Task: estimate the BLYP result for a mercury-for-indium substitution (site 3 of 6) in a sheet of In<sub>6</sub>Ga<sub>2</sub>TeSe<sub>7</sub> (1/12 substitution).
Answer: total magnetic moment per cell 0.983 μB and max. atomic spin moment m<sub>s</sub> 0.083 μB

Q: What does v2-sregTM give for a gold-for-nickel substitution in rock-salt nickelous oxide (12.5% Au doping) (remark: not the ground state; doubtful: the moment doesn't fit the electron count, so bands are partly filled on this k-mesh)?
A: The total magnetic moment per cell is 12.84 μB and the max. atomic spin moment m<sub>s</sub> is 1.655 μB.

Q: What does DFT (r2SCAN) give for a lanthanum-for-barium substitution (6-fold site) in Ba<sub>5</sub>Co<sub>5</sub>O<sub>14</sub> (space group P-3m1) (1/5 substitution)?
A: The total magnetic moment per cell is 10 μB and the max. atomic spin moment m<sub>s</sub> is 2.811 μB.

Task: estimate the DFT (r2SCAN) result for Ta substituting for Hf in YAgHfS4 (space group Imma) (12.5% Ta).
Answer: total magnetic moment per cell 1 μB and max. atomic spin moment m<sub>s</sub> 0.477 μB

Q: What does HSE06+D3(BJ) give for a neutral vanadium-on-platinum antisite in VSn<sub>2</sub>Pt<sub>2</sub>Se<sub>10</sub> (space group P-3m1) (45-atom simulation cell)?
A: The total magnetic moment per cell is 6.348 μB and the max. atomic spin moment m<sub>s</sub> is 1.941 μB.

Q: What does PBEsol+SOC give for a neutral arsenic vacancy defect (next to 1 B and 3 Ga) in GaBAs<sub>2</sub> (space group P3m1) (36-atom simulation cell) (remark: doubtful)?
A: The total magnetic moment per cell is 0.247 μB, the max. atomic spin moment m<sub>s</sub> is 0.099 μB and the magnitude of the largest atomic orbital magnetic moment is 0.000 μB.

Task: estimate the DFT (LDA) result for a zirconium-for-magnesium substitution (3-fold site) in low-pressure magnesium boronitride (1/18 substitution) (remark: doubtful).
Answer: total magnetic moment per cell 0.001 μB

Task: estimate the DFT-PBEsol result for a neutral zinc vacancy defect (site 2 of 4) in Zn<sub>7</sub>SSe<sub>6</sub> (space group Imm2) (28-atom simulation cell) (remark: doubtful).
Answer: total magnetic moment per cell 0.228 μB and max. atomic spin moment m<sub>s</sub> 0.073 μB

Q: What does DFT-PBEsol give for a germanium-for-gallium substitution in CrGaF<sub>4</sub> (space group C2/c) (1/6 substitution)?
A: The total magnetic moment per cell is 19 μB and the max. atomic spin moment m<sub>s</sub> is 2.647 μB.

Task: estimate the vdW-DF-cx result for a manganese-for-copper substitution in stannite-type copper cobalt tin sulphide (1/8 substitution) (remark: doubtful: the moment doesn't fit the electron count, so bands are partly filled on this k-mesh).
Answer: total magnetic moment per cell 4.672 μB and max. atomic spin moment m<sub>s</sub> 4.143 μB

Q: What does DFT (r2SCAN) give for a bromine-for-oxygen substitution in diiron trioxide (space group R-3c) (1/24 substitution) (remark: doubtful: the cells may be in different spin or electronic states, so their differences needn't come from the stated change)?
A: The total magnetic moment per cell is 55 μB.

Q: What does AK13 give for a neutral tin-on-selenium antisite (site 5 of 5) in Zr<sub>2</sub>Sn<sub>2</sub>S<sub>3</sub>Se<sub>5</sub> (space group P3m1) (36-atom simulation cell) (remark: doubtful)?
A: The total magnetic moment per cell is 3.942 μB.

Task: estimate the AM05 result for Hg substituting for In (site 3 of 4) in In2AlPSb2 (space group P3m1) (1 in 16) (remark: doubtful: the moment doesn't fit the electron count, so bands are partly filled on this k-mesh).
Answer: total magnetic moment per cell 0.726 μB and max. atomic spin moment m<sub>s</sub> 0.058 μB

Task: estimate the DFT (r2SCAN) result for a bismuth-for-cadmium substitution in LiCd<sub>2</sub>GaS<sub>4</sub> (space group I-42m) (1/8 substitution).
Answer: total magnetic moment per cell 0.925 μB and max. atomic spin moment m<sub>s</sub> 0.273 μB

Task: estimate the WC result for a niobium-for-cadmium substitution in zinc-blende cadmium(II) telluride (25% Nb doping) (remark: doubtful: the moment doesn't fit the electron count, so bands are partly filled on this k-mesh).
Answer: total magnetic moment per cell 2.782 μB and max. atomic spin moment m<sub>s</sub> 1.575 μB

Task: estimate the SCAN result for a chromium-for-tin substitution in rock-salt stannous telluride (space group Fm-3m) (1/16 substitution).
Answer: total magnetic moment per cell 4 μB and max. atomic spin moment m<sub>s</sub> 4.019 μB